Calculated properties

the aqueous cleavage of the Sn-O bond of Sn(OH)3-OZn(OH)(H2O)2 (a cluster model of an oxide of In, Ga, Zn or Sn, such as IGZO or ITO) by H2O2 (keeping its O-O bond), 3 further explicit waters, etchant at 1 mol/L, a path on which the metal first binds the new group
functional: ωB97M-V/SMD//B3LYP-D4
remark: this method missed its lab check; the metal has fewer neighbors than in many solids, so may react far more easily than its film; the metal may hold too few waters; ωB97M-V's barriers on metals are below measured ones; forms with a further bridge, which can be much lower, were left out
activation free energy at 25 °C (largest rise from the reactants or any earlier minimum): 51.3 kJ/mol
log10 of the Eyring rate constant per bond (s⁻¹) at 25 °C and 1 M etchant: 3.8

SiC (4H polytype, (11-20) face, H-covered), neutral O atom on C's site, 1.07 nm² supercell
functional: rev-vdW-DF2//r2SCAN+rVV10
remark: r2SCAN+rVV10 missed its lab check; includes a rearrangement of the surface; the dopant has lost some of that site's bonds
segregation energy from the fifth atomic layer to the fourth atomic layer (negative if favourable): 0.07 eV